Bi substituting for Al at the Σ5 (210)[001] symmetric tilt grain boundary in fcc Al, one Bi atom per 0.18 nm² of boundary, pulled along its normal at 0 K with the lateral lattice held, 32-site bicrystal 4.0 Å across at its narrowest with boundaries 15 Å apart, strain counted from the clean bicrystal's length
functional: r2SCAN meta-GGA
remark: not fully relaxed
largest void radius r$_{void}$ to the nearest atomic center at ε = 24%: 3.2 angstrom
peak sideways sliding between neighbouring atoms at ε = 24%: 5.6 angstrom

Σ9 (114)/[1-10] symmetric tilt grain boundary in face-centred cubic Cu, pulled along its normal at 0 K with the lateral lattice held, 54-site bicrystal 2.5 Å across at its narrowest with boundaries 12 Å apart, 450 eV cutoff, strain counted from the clean bicrystal's length
functional: r2SCAN meta-GGA
remark: a lower structure of the boundary may exist; the cell's two boundaries interact; not fully relaxed
largest void radius r$_{void}$ to the nearest atomic center at ε = 18%: 2.9 angstrom
peak sideways sliding between neighbouring atoms at ε = 18%: 1.9 angstrom